Calculated properties

thallium-doped 4H-SiC (P6_3mc) containing 3.0×10²¹ cm⁻³ of substitutional Tl_Si (6.25% of that sublattice), neutral dopant array, 4 C nearest neighbours, h site, unrelaxed cell (undoped r2SCAN lattice), site symmetry 3m
functional: r2SCAN
remark: not checked against measurements; another form is close in energy, and other methods may prefer it
lattice strain parallel to c on releasing the cell constraint: 1.688 %
basal-plane strain upon cell relaxation: 1.044 %
dopant lattice expansion coefficient β = (Δa/a)/N: 4.16 Å^3
calculated Eg(strained) − Eg(unstrained) for the dopant-induced lattice strain alone: -0.030 eV

bulk ZnO (P63mc) in which phosphorus occupies 6.25% of the zinc positions (impurity density 2.6×10²¹ cm⁻³), periodic array of neutral dopants, at the undoped r2SCAN lattice, site symmetry m
functional: r2SCAN
remark: not checked against measurements
lattice strain parallel to c on releasing the cell constraint: -0.787 %
basal-plane strain upon cell relaxation: 0.352 %
dopant lattice expansion coefficient β = (Δa/a)/N: -0.10 Å^3
calculated Eg(strained) − Eg(unstrained) for the dopant-induced lattice strain alone: 0.015 eV

Zn2SnO4 (P4122) with Ge on 6.25% of the Zn sites (1.5×10²¹ cm⁻³), periodic array of neutral dopants, site beside 4 O, at the undoped r2SCAN lattice, site symmetry 2
functional: r2SCAN
remark: not checked against measurements; another form is close in energy, and other methods may prefer it
lattice strain parallel to c on releasing the cell constraint: 0.481 %
basal-plane strain upon cell relaxation: 0.413 %
dopant lattice expansion coefficient β = (Δa/a)/N: 2.82 Å^3
calculated Eg(strained) − Eg(unstrained) for the dopant-induced lattice strain alone: -0.056 eV